Crystal  System  Functional  Remark  Quadrupole coupling C_Q of ¹⁷O [MHz]
low-density non-crystalline InGaZnO4 (mass density 4.75 g/cm³)  O atom (bonded to 1 In and 2 Ga at 1.81 to 2.05 Å), defect-free quenched configuration #1  HSE06 on r²SCAN geometries  such values missed their lab check; a learned potential made the glass  4.57